Calculated properties

1. Sb4SeS3I4 (Pm, monoclinic): r2SCAN+rVV10 (remark: doubtful: it includes the strain energy of another functional's geometry) ΔE_mix vs. Pnma SbSeI and Pnma SbSI 1.904 meV atom⁻¹